{"compound": "usovite-type Ba2CaCoF14V2", "method": "r2SCAN+U", "F 2p electron count per atom (filled states)": 5.7, "band center ε_2p − E_VBM of occupied F states [eV]": -4.69}
{"compound": "tetragonal InMg2SiSr", "space_group": "I4mm, no. 107", "method": "r²SCAN", "In 5s electron count per atom (filled states)": 1.5, "centre of gravity of the occupied In 5s states with respect to the Fermi energy [eV]": -5.98, "In 5p electron count per atom (filled states)": 3.3, "centre of gravity of the occupied In 5p states with respect to the Fermi energy [eV]": -2.10, "Si 3p electron count per atom (filled states)": 4.0, "centre of gravity of the occupied Si 3p states with respect to the Fermi energy [eV]": -2.47}
{"compound": "trigonal Sc2CHF", "space_group": "P3m1, no. 156", "method": "r²SCAN", "F 2p electron count per atom (filled states)": 5.6, "band center ε_2p − E_VBM of occupied F states [eV]": -6.96}
{"compound": "tetragonal Al4SnSr2Zn3", "space_group": "P-4m2, no. 115", "method": "r²SCAN", "Zn 3d electron count per atom (filled states)": 9.9, "centre of gravity of the occupied Zn 3d states with respect to the Fermi energy [eV]": -7.55, "Al 3p electron count per atom (filled states)": 2.8, "centre of gravity of the occupied Al 3p states with respect to the Fermi energy [eV]": -2.67, "Sn 5s electron count per atom (filled states)": 1.3, "centre of gravity of the occupied Sn 5s states with respect to the Fermi energy [eV]": -8.12}
{"compound": "Mo3Fe8Ru", "space_group": "P3m1", "method": "r²SCAN", "Mo 4d electron count per atom (filled states)": 5.3, "centre of gravity of the occupied Mo 4d states with respect to the Fermi energy [eV]": -2.51, "Fe 3d electron count per atom (filled states)": 6.7, "centre of gravity of the occupied Fe 3d states with respect to the Fermi energy [eV]": -2.80, "Ru 4d electron count per atom (filled states)": 7.3, "centre of gravity of the occupied Ru 4d states with respect to the Fermi energy [eV]": -2.63}
{"compound": "tetragonal Au3Ca2La", "space_group": "P4/mmm, no. 123", "method": "r²SCAN", "La 5d electron count per atom (filled states)": 2.4, "centre of gravity of the occupied La 5d states with respect to the Fermi energy [eV]": -2.53, "La 4f electron count per atom (filled states)": 0.2, "centre of gravity of the occupied La 4f states with respect to the Fermi energy [eV]": -2.28, "Au 5d electron count per atom (filled states)": 9.7, "centre of gravity of the occupied Au 5d states with respect to the Fermi energy [eV]": -4.78}
{"compound": "LaY2Te3", "space_group": "P-3m1", "method": "r2SCAN+rVV10", "La 5d electron count per atom (filled states)": 2.3, "La 4f electron count per atom (filled states)": 0.2, "centre of gravity of the occupied La 4f states with respect to the Fermi energy [eV]": -1.83, "Y 4d electron count per atom (filled states)": 2.2, "Te 5s electron count per atom (filled states)": 1.6, "centre of gravity of the occupied Te 5s states with respect to the Fermi energy [eV]": -12.74}
{"compound": "tetragonal Ge4La2Ni3Zn", "space_group": "P-4m2, no. 115", "method": "r²SCAN", "Zn 3d electron count per atom (filled states)": 9.9, "centre of gravity of the occupied Zn 3d states with respect to the Fermi energy [eV]": -7.61, "Ge 4s electron count per atom (filled states)": 1.4, "centre of gravity of the occupied Ge 4s states with respect to the Fermi energy [eV]": -8.82, "Ge 4p electron count per atom (filled states)": 3.1, "centre of gravity of the occupied Ge 4p states with respect to the Fermi energy [eV]": -3.12}